Calculated properties

HSE06@PBE gives the (11-20) surface of InBPSb (P3m1) (3.9 Å film) an electron affinity of 4.01 eV.